DFT results

* interstitial Ti in amorphous HfO2, net charge +2, mean of per-cell minimum-energy sites: r²SCAN (remark: this method missed its lab check; a learned potential made the glass; an electronic state is unsure) d_NN of Ti 1.95 Å
* Ti dissolved interstitially in a-SiCN:H with 39% H, net charge +3, mean of per-cell minimum-energy sites: r²SCAN (remark: this method missed its lab check; the glass is a bond-switching model) d_NN of Ti 1.96 Å
* cubic Au (space group #225), Ti_Au at the 60° 1/2⟨110⟩ dislocation, 1/2⟨110⟩(111) slip system, dislocation line along ⟨110⟩, one defect every 8.7 Å along the dislocation: GGA-PBEsol d_NN(Ti) in the bulk 2.84 Å, Löwdin charge of Ti in the bulk 0.18 e
* additional Ti atom in organosilicate glass (SiCOH) with a 25% fraction of CH2 bridging groups, net charge +1, mean of per-cell minimum-energy sites: r²SCAN (remark: this method missed its lab check; the glass is a bond-switching model) d_NN of Ti 1.74 Å
* interstitial Ti in a-SiN:H with 20 at.% H, net charge +1, mean of per-cell minimum-energy sites: r²SCAN (remark: this method missed its lab check; the glass is a bond-switching model) d_NN of Ti 1.93 Å
* an extra Ti atom in amorphous AlN, charge +2, mean over cells' lowest sites: r²SCAN (remark: this method missed its lab check; a learned potential made the glass) d_NN of Ti 1.87 Å